Computed values

We ran HSE06 on Co on Si's site in 3C-SiC in F-43m (net spin 3 μB at charge 0 and 4 μB at charge -1, in a metastable form at charge 0) (remark: the spin is unsure; from an extrapolated curve; such barriers missed their lab check, and real ones can be far lower) and found that its classical thermal barrier for hole capture from the 1D configuration-coordinate model, starting charge state -1 is 0.62 eV.
When a Ca atom occupying a Hf lattice site adjacent to an O-site vacancy in monoclinic HfO2 in P2_1/c (on the O site with 3 Hf neighbours at a mean 2.08 Å, net spin 0 μB at charge 0 and 1 μB at charge -1, in a metastable form at charge -1) is calculated with r²SCAN (remark: the host also self-traps holes; such barriers missed their lab check, and real ones can be far lower), the classical thermal barrier for hole capture from the 1D configuration-coordinate model, starting charge state -1 is 1.30 eV and the hole capture barrier from Marcus theory (initial charge state -1) is 1.05 eV.